formula & system & method & remark & result \\
\hline
ZnO & arsenic atom occupying a zinc lattice site (AsZn), net charge +3 e & HSE06 (partly with r2SCAN force constants) + T-matrix & not checked against measurements; the defect's scattering is probably a little low; a weak resonance can come from the cell's size & resonant phonon-scattering frequency 2.2 THz \\
clean Si0.25Ge0.75(001)-2×1 & band of the Si-H stretch of SiH bonded to two Ge and Si (one mode per cell) at the reacting site after the step SiH2Cl2(g) → SiHCl2* + H* (at the two atoms of one dimer (bare Si and bare Si)), 2.5 nm² per periodic cell & rev-vdW-DF2 & the product may have lower forms & harmonic wavenumber 2074 cm-1 \\
pristine Mo(110) & reaction SiMe2(nOct)(NMe2) → SiMe2(nOct)* + NMe2* (SiMe2(nOct)(NMe2) = (dimethylamino)dimethyl(octyl)silane), A = 1.54 nm², P = 10 Pa & transition-state theory on rev-vdW-DF2//r2SCAN+rVV10 & this method missed its lab check on sticking probabilities; crowded by its periodic images; with estimated vibrations & log10 of the rate constant of the reaction from the adsorbed state in s⁻¹ (250 °C) 6.2 \\
a-Ga₂O₃ & O atom (bonded to 3 Ga; 2.30 Å from the defect) at an O vacancy (charge 0; the missing O was bonded to 4 Ga; nearest metals Ga at 1.5 Å, Ga at 1.8 Å, Ga at 2.3 Å, Ga at 2.3 Å and Ga at 3.4 Å) & HSE06 on r2SCAN geometries & such values missed their lab check; a learned potential made the glass; the sign means little, as η is near 1 & quadrupole coupling C_Q of ¹⁷O 5.52 MHz \\
bare Ru(0001) & F atom (in C2H6FSi; bonded to Si, and to Ru of the surface) of reacted SiMe3F (split into C2H6FSi (on Ru) and CH3 (on Ru)), coverage 0.99 per nm² & r2SCAN on r2SCAN+rVV10 geometries & other products may be lower & Bader charge of F (ground state) -0.85 e; Bader charge of F (with the core hole, counting its charge) -0.11 e; adsorbate's gain of Bader electrons with the core hole (which overstates the charge transfer) 0.55 \\
electron-induced ion-pair dissociation of gaseous Ru(CO)₃(N₂) into N₂⁺ and Ru(CO)₃⁻ & - & B2GP-PLYP-D3(BJ)//ωB97X-D3(BJ) & not checked against measurements & thermochemical threshold energy at 0 K 14.55 eV \\
non-crystalline In–Ga–Zn oxide with [In]:[Ga]:[Zn] = 2:2:1 & O atom (bonded to 2 In and 1 Zn; 2.39 Å from the defect) at interstitial H (charge +1; as a hydroxyl; nearest metals Ga at 2.4 Å, In at 2.6 Å, In at 2.7 Å, In at 3.0 Å and Ga at 3.3 Å) & DFT (r2SCAN) & not checked against measurements; a learned potential made the glass; includes a lasting rearrangement of the glass; without the cell's charged background, about 0.2 eV higher per unit of positive charge; with the core hole its sign may differ & initial-state O 1s binding-energy shift (relative to its element's mean in the defect-free film) -0.36 eV; initial-state O 1s binding-energy shift (relative to the same atom without the defect) -0.11 eV \\
one Bi atom on free-standing monolayer 1H-WS2 with a vacancy of one W and three of its S neighbours (cut from the upper face) & at the transition state for passing through & r2SCAN+rVV10 & - & deformation energy of the sheet 2.55 eV \\
Al₀.₈₃Sc₀.₁₇N (wurtzite), Gd content 8.33% of cation sites & zero pressure, single Al₃₆Sc₈Gd₄N₄₈ SQS realization, uniform (no nucleation or domain walls) switching through the layered hexagonal structure & DFT (r2SCAN) & not checked against measurements & switching barrier 180.5 meV per formula unit; energy of the reversed state relative to the start, with the dopants left in place 3.8 meV per formula unit \\
(101)-oriented alpha-cristobalite SiO₂ with 4.9 Q3 Si-OH surface sites per nm² & band of the torsion of CH3 bonded to N (3 modes per cell) at the reacting site before the step O-Hf(C5H5)(NMe2)2* → O-HfH(C5H5)(NMe2)* + MeN=CH2 (earlier: HfCp(NMe2)3 binds at O-H and loses NMe2 as HNMe2), 1.6 nm² per periodic cell & r2SCAN+rVV10 & not checked against measurements; less sure, as it couples to atoms that were held & infrared intensity (per cell, field normal to the surface) 6.6 km/mol \\
amorphous hydrogenated silicon carbide (a-SiC:H) containing 42 at.% hydrogen (Si₄₀C₄₄H₆₀ model) & reaction Si-C + NH3 → Si-NH2 + H-C of one molecule with one Si-C bond, at one 1.91 Å bond picked as typical, with the attacked Si bonded to 4 C, and the leaving C to 1 H and 3 Si at angles of 107°, 111° and 115° to the bond, in the product & r2SCAN+rVV10 & the glass is a bond-switching model; other bonds change too & Bader charge of the attacked Si 2.74 e; Bader charge of the leaving C -1.39 e; Bader charge of the molecule's N -1.66 e; Bader charge of the transferred H -0.06 e \\
the gas-phase dissociative ionization e⁻ + AsCl2(SMe) → AsCl(SMe)⁺ + Cl + 2 e⁻ & - & ωB97M-V//ωB97X-D3(BJ) & not checked against measurements & thermochemical threshold energy at 0 K 10.79 eV \\